crystal; symmetry; method; nearest neighbours (Sc–Cu) [Å]; nearest neighbours (Sc–Ag) [Å]
Ag2CuSc8; #12; r²SCAN; 2.69; 2.70